Within r²SCAN, a neutral missing Ca atom in tetragonal Rb2SrCaAs2 [P-4m2] (supercell size: 24 atoms, reference: pure elements) is found to have a formation energy of 3.88 eV. Within GGA-PBEsol, a neutral missing In atom (next to 3 Ag, 6 In, 1 Ni and 1 Pd) in trigonal PdNi2Ag3In9 [P3m1] (supercell size: 45 atoms, reference: pure elements) is found to have a formation energy of 1.24 eV.